Calculated properties

Crystal & System & Method & Remark & Result \\
\hline
gaseous bis(dimethylamino)silane (SiH2(NMe2)2) & C atom (bonded to 3 H and N; one of 4 alike), isolated molecule & r2SCAN ΔSCF on r2SCAN+rVV10 geometries & - & core-level C 1s binding energy (from the vacuum level, calibrated to one measured line) 291.26 eV; core-level C 1s binding-energy shift (relative to C bonded to 4 H in gaseous CH4) 0.42 eV; initial-state part of the C 1s shift (relative to C bonded to 4 H in gaseous CH4) 1.09 eV; final-state (screening) part of the C 1s shift (relative to C bonded to 4 H in gaseous CH4) -0.67 eV \\
gaseous pyrrolidine & C atom (bonded to 2 H, N and C; one of 2 alike), isolated molecule & PBEsol ΔSCF on r2SCAN+rVV10 geometries & - & core-level C 1s binding energy (from the vacuum level, calibrated to one measured line) 291.22 eV; core-level C 1s binding-energy shift (relative to C bonded to 4 H in gaseous CH4) 0.38 eV \\
bare GaAs(110) & C atom (in C3H9Si; bonded to 3 H and Si; one of 3 alike) of the adsorbed product of the step SiMe3(NMe2) → SiMe3* + NMe2*, coverage 0.74 per nm² & r2SCAN ΔSCF on r2SCAN+rVV10 geometries & its lab check passed, but had no case like this; the product may have lower forms & core-level C 1s binding energy (from the vacuum level of the adsorbate-free surface, calibrated to one measured line) 288.98 eV \\
diamond(111), with one H on each top C atom & surface C atom (bonded to 4 C; 0.5 Å below the surface's top heavy atom; one of 16 alike) & r2SCAN ΔSCF on r2SCAN+rVV10 geometries & - & core-level C 1s binding energy (from the vacuum level, calibrated to one measured line) 288.39 eV; core-level C 1s binding-energy shift (relative to the substrate's own line) 0.20 eV; initial-state part of the C 1s shift (relative to the substrate's own line) 0.02 eV; final-state (screening) part of the C 1s shift (relative to the substrate's own line) 0.18 eV \\
surface-hydroxylated m-HfO₂(1̄11) (2.3 OH_t and 2.3 OH_br per nm²) & C atom (bonded to 2 H, C and Si) of intact adsorbed (3-aminopropyl)triethoxysilane, coverage 0.76 per nm² & PBEsol ΔSCF on r2SCAN+rVV10 geometries & its lab check passed, but had no case like this; partly dissociated, with a bond stretched by over 18%; a bond of the surface opens & core-level C 1s binding energy (from the vacuum level of the adsorbate-free surface, calibrated to one measured line) 288.79 eV \\
clean (110) surface of molybdenum & C atom (bonded to H and 2 C, and to 2 Mo of the surface; one of 2 alike) of intact adsorbed Mo(C6H6)2, coverage 0.89 per nm² & r2SCAN ΔSCF on r2SCAN+rVV10 geometries & its lab check passed, but had no case like this; partly dissociated, with a bond stretched by over 18%; at best metastable, as a reacted form is lower & core-level C 1s binding energy (from the Fermi level, calibrated to one measured line) 284.19 eV \\
gaseous (tert-butyl)arsine (AsH2(tBu)) & C atom (bonded to 3 C and As), isolated molecule & r2SCAN ΔSCF on r2SCAN+rVV10 geometries & its lab check passed, but lacked some of these elements & core-level C 1s binding energy (from the vacuum level, calibrated to one measured line) 290.61 eV; core-level C 1s binding-energy shift (relative to C bonded to 4 H in gaseous CH4) -0.23 eV; initial-state part of the C 1s shift (relative to C bonded to 4 H in gaseous CH4) 1.35 eV; final-state (screening) part of the C 1s shift (relative to C bonded to 4 H in gaseous CH4) -1.58 eV \\
clean (111) surface of iridium & C atom (bonded to 3 H and Pt; C-Pt 2.05 Å) of intact adsorbed Pt(MeCp)Me3, coverage 0.98 per nm² & PBEsol ΔSCF on r2SCAN+rVV10 geometries & its lab check passed, but had no case like this; a charge-transfer final state, so the main line may lie higher & core-level C 1s binding energy (from the Fermi level, calibrated to one measured line) 284.05 eV \\
α-Al₂O₃ (0001) (hydroxylated, bridging OH: 15.3 nm⁻²) & C atom (in C10H24MoN3; bonded to 3 H and N; one of 2 alike) of the adsorbed product of the step O-H* + Mo(NtBu)2(NMe2)2 → O-Mo(NtBu)2(NMe2)* + HNMe2, coverage 0.73 per nm² & HSE06 ΔSCF on r2SCAN+rVV10 geometries & its lab check passed, but had no case like this; the product may have lower forms & core-level C 1s binding energy (from the vacuum level of the adsorbate-free surface, calibrated to one measured line) 290.32 eV \\
bare amorphous InGaZnO4 & C atom (in C6H15InN; bonded to 3 H and N; one of 2 alike) of reacted (3-dimethylaminopropyl)dimethylindium (split into C6H15InN (on O) and CH3 (on In)), coverage 0.86 per nm² & HSE06 ΔSCF on r2SCAN+rVV10 geometries & its lab check passed, but had no case like this; one small patch, and a learned potential made the glass; other products may be lower & core-level C 1s binding energy (from the vacuum level of the adsorbate-free surface, calibrated to one measured line) 291.75 eV \\
bare Rh(111) & C atom (bonded to 3 H and C; C-C 1.51 Å) of intact adsorbed acetylacetone (enol), coverage 1.01 per nm² & RPBE ΔSCF on r2SCAN+rVV10 geometries & its lab check passed, but had no case like this & core-level C 1s binding energy (from the Fermi level, calibrated to one measured line) 284.30 eV \\
clean C54-TiSi₂(001) & C atom (bonded to 2 C and F) of intact adsorbed hexafluorobutadiene, coverage 0.64 per nm² & RPBE ΔSCF on r2SCAN+rVV10 geometries & its lab check passed, but had no case like this; the thin slab distorts; the surface is metastable, as it has a lower form; at best metastable, as a reacted form is lower & core-level C 1s binding energy (from the Fermi level, calibrated to one measured line) 287.25 eV \\
hydroxylated α-cristobalite SiO₂(101) (single silanols, 4.9 OH/nm²) & C atom (in C7H11NZr; bonded to 3 H and N; one of 2 alike) of the adsorbed product of the step O-Zr(C5H5)(NMe2)2* + H → O-Zr(C5H5)(NMe2)* + HNMe2 (earlier: ZrCp(NMe2)3 binds at O-H and loses NMe2 as HNMe2), coverage 0.61 per nm² & HSE06 ΔSCF on r2SCAN+rVV10 geometries & its lab check passed, but had no case like this; the product may have lower forms & core-level C 1s binding energy (from the vacuum level of the adsorbate-free surface, calibrated to one measured line) 290.44 eV \\
β-Si3N4(0001) with 6.0 NH2 and 6.0 NH per nm² & C atom (in C6H18HfN3; bonded to 3 H and C; one of 2 alike) of the adsorbed product of the step N-Hf(NEtMe)3* + NH3 → N-Hf(NH2)(NEtMe)2* + HNEtMe (earlier: Hf(NEtMe)4 binds at N-H and loses NEtMe as HNEtMe), coverage 0.67 per nm² & PBEsol ΔSCF on r2SCAN+rVV10 geometries & its lab check passed, but had no case like this; the product may have lower forms & core-level C 1s binding energy (from the vacuum level of the adsorbate-free surface, calibrated to one measured line) 288.54 eV \\
Ru(0001), with a quarter layer of O in hcp hollows (2×2) & C atom (in CH3Al; bonded to 3 H and Al) of reacted AlHMe2 (split into CH4Al (on O and Ru) and CH3 (on Ru)), coverage 0.99 per nm² & r2SCAN ΔSCF on r2SCAN+rVV10 geometries & its lab check passed, but had no case like this; other products may be lower; the hole is probably overscreened in this small cell & core-level C 1s binding energy (from the Fermi level, calibrated to one measured line) 283.73 eV \\
bare RuAl(110) & C atom (in C8H10O2Ru; bonded to 3 H and C; one of 2 alike) of reacted tricarbonyl(2,3-dimethylbutadiene)ruthenium (split into C8H10O2Ru (on Al and Ru) and CO (on Ru)), coverage 1.00 per nm² & PBEsol ΔSCF on r2SCAN+rVV10 geometries & its lab check passed, but had no case like this; other products may be lower; a charge-transfer final state, so the main line may lie higher & core-level C 1s binding energy (from the Fermi level, calibrated to one measured line) 284.66 eV \\
clean TiN(100) & C atom (bonded to H, O and C, and to Ti of the surface) of intact adsorbed MeCHO, coverage 0.86 per nm² & r2SCAN ΔSCF on r2SCAN+rVV10 geometries & its lab check passed, but had no case like this & core-level C 1s binding energy (from the Fermi level, calibrated to one measured line) 284.55 eV \\
hydroxylated (001) surface of anatase TiO₂ with 4.7 terminal OH groups per nm² & C atom (in C9H21O3Ti; bonded to 3 H and C; one of 6 alike) of the adsorbed product of the step O-H* + Ti(OiPr)4 → O-Ti(OiPr)3* + iPrOH, coverage 0.78 per nm² & r2SCAN ΔSCF on r2SCAN+rVV10 geometries & its lab check passed, but had no case like this; the real surface's full reconstruction is left out; the product may have lower forms & core-level C 1s binding energy (from the vacuum level of the adsorbate-free surface, calibrated to one measured line) 289.76 eV \\
gaseous bis(diethylamino)silane (SiH2(NEt2)2) & C atom (bonded to 2 H, N and C; one of 4 alike), isolated molecule & HSE06 ΔSCF on r2SCAN+rVV10 geometries & - & core-level C 1s binding energy (from the vacuum level, calibrated to one measured line) 291.18 eV; core-level C 1s binding-energy shift (relative to C bonded to 4 H in gaseous CH4) 0.34 eV \\
clean monoclinic ZrO₂(1̄11) slab & C atom (in C5H7O2; bonded to H and 2 C) of reacted acetylacetone (enol) (split into C5H7O2 (on Zr) and H (on O)), coverage 0.75 per nm² & PBEsol ΔSCF on r2SCAN+rVV10 geometries & its lab check passed, but had no case like this; other products may be lower & core-level C 1s binding energy (from the vacuum level of the adsorbate-free surface, calibrated to one measured line) 289.46 eV \\
Si(100)(2×1) with 0.5 ML OH and 0.5 ML H paired on each dimer, with OH confined to one side of the row & C atom (in C2H4O2; bonded to 2 O and C, and to Si of the surface) of reacted acetic acid (inserted into a surface Si-Si bond), coverage 0.85 per nm² & HSE06 ΔSCF on r2SCAN+rVV10 geometries & other products may be lower & core-level C 1s binding energy (from the vacuum level of the adsorbate-free surface, calibrated to one measured line) 291.84 eV \\
gaseous tetrakis(ethylmethylamido)hafnium (Hf(NEtMe)4) & C atom (bonded to 2 H, N and C; one of 4 alike), isolated molecule & r2SCAN ΔSCF on r2SCAN+rVV10 geometries & its lab check passed, but lacked some of these elements & core-level C 1s binding energy (from the vacuum level, calibrated to one measured line) 290.82 eV; core-level C 1s binding-energy shift (relative to C bonded to 4 H in gaseous CH4) -0.02 eV; initial-state part of the C 1s shift (relative to C bonded to 4 H in gaseous CH4) 1.08 eV; final-state (screening) part of the C 1s shift (relative to C bonded to 4 H in gaseous CH4) -1.10 eV \\
bare GaN(10-10) & C atom (in C2H5O; bonded to 2 H, O and C) of reacted EtOH (split into C2H5O (on Ga) and H (on N)), coverage 1.01 per nm² & r2SCAN ΔSCF on r2SCAN+rVV10 geometries & its lab check passed, but had no case like this; other products may be lower & core-level C 1s binding energy (from the vacuum level of the adsorbate-free surface, calibrated to one measured line) 290.54 eV \\
clean (0001) surface of cobalt & C atom (in C6H5S; bonded to H and 2 C, and to Co of the surface; C-C 1.43 to 1.44 Å, C-surface Co 2.04 Å; one of 2 alike) of reacted PhSH (split into C6H5S (on Co) and H (on Co)), coverage 1.19 per nm² & RPBE ΔSCF on r2SCAN+rVV10 geometries & its lab check passed, but had no case like this; other products may be lower & core-level C 1s binding energy (from the Fermi level, calibrated to one measured line) 284.32 eV \\
gaseous (2,4-dimethylpentadienyl)(ethylcyclopentadienyl)ruthenium (Ru(EtCp)(dmpd)) & C atom (bonded to H, 2 C and Ru; C-C 1.43 Å, C-Ru 2.19 Å; one of 2 alike), isolated molecule & r2SCAN ΔSCF on r2SCAN+rVV10 geometries & its lab check passed, but lacked some of these elements & core-level C 1s binding energy (from the vacuum level, calibrated to one measured line) 289.85 eV; core-level C 1s binding-energy shift (relative to C bonded to 4 H in gaseous CH4) -0.99 eV; initial-state part of the C 1s shift (relative to C bonded to 4 H in gaseous CH4) 0.86 eV; final-state (screening) part of the C 1s shift (relative to C bonded to 4 H in gaseous CH4) -1.85 eV \\
gaseous N,N'-diisopropylformamidine (HiPr-fmd) & C atom (bonded to H and 2 N), isolated molecule & PBEsol ΔSCF on r2SCAN+rVV10 geometries & - & core-level C 1s binding energy (from the vacuum level, calibrated to one measured line) 291.83 eV; core-level C 1s binding-energy shift (relative to C bonded to 4 H in gaseous CH4) 0.99 eV \\
bare CoSi2(111), ending in a Si-Co-Si trilayer & C atom (bonded to 2 H, N and C; one of 2 alike) of intact adsorbed HNEt2, coverage 0.91 per nm² & PBEsol ΔSCF on r2SCAN+rVV10 geometries & its lab check passed, but had no case like this & core-level C 1s binding energy (from the Fermi level, calibrated to one measured line) 285.95 eV \\
gaseous (bis(trimethylsilyl)amido)diethylindium (InEt2(hmds)) & C atom (bonded to 3 H and Si; C-Si 1.89 Å; one of 2 alike), isolated molecule & PBEsol ΔSCF on r2SCAN+rVV10 geometries & its lab check passed, but lacked some of these elements & core-level C 1s binding energy (from the vacuum level, calibrated to one measured line) 289.67 eV; core-level C 1s binding-energy shift (relative to C bonded to 4 H in gaseous CH4) -1.17 eV \\
gaseous 1,3-cyclohexadiene (chd) & C atom (bonded to H and 2 C; C-C 1.34 to 1.50 Å; one of 2 alike), isolated molecule & PBEsol ΔSCF on r2SCAN+rVV10 geometries & - & core-level C 1s binding energy (from the vacuum level, calibrated to one measured line) 290.07 eV; core-level C 1s binding-energy shift (relative to C bonded to 4 H in gaseous CH4) -0.77 eV \\